Calculated properties

Calculations on NbCr$_{3}$ (space group Immm) with r²SCAN (remark: without LO-TO splitting) yield a highest Γ-point phonon frequency of 334 cm-1.
Calculations on Pb5S2Se3 (space group I4/mmm) (+1.5% biaxial strain in the (001) plane) with GGA-PBEsol yield a calculated bandgap of 0.24 eV.
Calculations on Y$_{2}$Co$_{2}$RhGe (space group C2/m) with r²SCAN (remark: without LO-TO splitting) yield a highest Γ-point phonon frequency of 281 cm-1.
Calculations on MgZnIn4O8 (space group F-43m) (-2.25% uniaxial strain along [111], other dimensions held) with optPBE-vdW yield a calculated bandgap of 1.80 eV.
Calculations on WPd$_{2}$ (space group Immm) (+3% biaxial strain in the (001) plane, other dimensions held) with HSE yield a lowest optical phonon frequency at Γ (imaginary shown as negative) of 98.09 cm-1.
With HSE12s, we obtain for BaSrMg$_{4}$Ag$_{6}$ (space group P6/mmm) a bulk modulus B of 42 GPa.
With MACE-MPA-0+D3(BJ) (machine-learned potential), we obtain for Ba2LuO3Br (space group P4/nmm) (remark: without LO-TO splitting) a highest Γ-point phonon frequency of 572 cm-1.
With MACE-MPA-0 (machine-learned potential), we obtain for Ca$_{2}$PdZnP$_{2}$ (space group P$\bar{6}$m2) a lowest optical phonon frequency at Γ (imaginary shown as negative) of 67.48 cm-1.
Calculations on HfV$_{2}$S$_{2}$Se$_{4}$ (space group P3m1) with LDA yield a magnetic moment of 0.20 μB/atom.
With GGA-PBEsol, we obtain for In4NPAs2 (space group P3m1) (+3% biaxial strain in the (10-10) plane, other dimensions held) a lowest optical phonon frequency at Γ (imaginary shown as negative) of 35.77 cm-1.
Calculations on BeCN$_{2}$ (space group I$\bar{4}$m2) with r²SCAN (remark: without LO-TO splitting) yield a highest Γ-point phonon frequency of 2184 cm-1.
Calculations on NbSe (space group P63/mmc) with HISS (remark: without LO-TO splitting) yield a highest Γ-point phonon frequency of 247 cm-1.